Computed values

Task: estimate the r2SCAN result for monoclinic ZrSc4S (No. 15) (at 2 GPa).
Answer: density of states N(E) averaged over approximately E_F ± 0.4 eV 0.936 states/eV per atom

Q: What does PET-MAD-S 1.6 (machine-learned potential) give for rhombohedral Cu6SrF8 (No. 148)?
A: The Hill-averaged shear modulus G_H is 15.55 GPa, the polycrystalline Young's modulus (Hill) is 43.74 GPa, the second-order elastic constant C11 is 92.15 GPa, the second-order elastic constant C12 is 65.21 GPa, the second-order elastic constant C13 is 67.90 GPa and the second-order elastic constant C33 is 119.6 GPa.

Task: estimate the PET-MAD-S 1.6 (machine-learned potential) result for cubic Ni4HfMg (No. 216) (-1.2% biaxial strain in the (001) plane).
Answer: E(ε) − E(0) 3.031 meV atom⁻¹ and mean in-plane stress (negative in compression) -3.217 GPa

Q: What does PBEsol give for trigonal Al2Ga2SbAs3 (No. 156) (remark: without LO-TO splitting)?
A: The top zone-centre optical mode is 360 cm⁻¹.